Calculated properties

With rev-vdW-DF2, we obtain for the reaction CoCl2* → CoCl* + Cl* on Al/Co-terminated CoAl(110) precovered with 17.6 Co per nm² (0.91 nm² cell) (remark: this method puts whole depositions too far uphill; it may split as it lands; an adsorbed state may be short-lived) a ΔE_r (each adsorbed species calculated separately) of -0.22 eV.